With r2SCAN meta-GGA, we obtain for defect-free fcc Cu (0 K tensile loading normal to (551), laterally clamped and unsheared, slip excluded by the minimal cell, tension-positive convention) a normal stress at 18% strain of 20.6 GPa, a normal stress at 21% strain of 21.4 GPa, a normal stress at 24% strain of 21.9 GPa, a normal stress at 27% strain of 22.0 GPa, a normal stress at 27.75% strain of 22.0 GPa and a normal stress at 28.5% strain of 22.0 GPa.